Task: estimate the HSE06 hybrid DFT result for InGaB2Sb4 in Amm2, orthorhombic (remark: without LO-TO splitting).
Answer: highest zone-center phonon frequency 530 cm⁻¹

Task: estimate the r2SCAN meta-GGA result for Ga2In2As2PSb in P2, monoclinic (remark: without LO-TO splitting).
Answer: highest zone-center phonon frequency 309 cm⁻¹

Task: estimate the SevenNet-0 (machine-learned potential) result for TiPt5 in Cmmm, orthorhombic (remark: without LO-TO splitting).
Answer: highest zone-center phonon frequency 168 cm⁻¹

Q: What does r2SCAN meta-GGA give for KCaScF6 in P-6, hexagonal (remark: without LO-TO splitting)?
A: The highest zone-center phonon frequency is 442 cm⁻¹.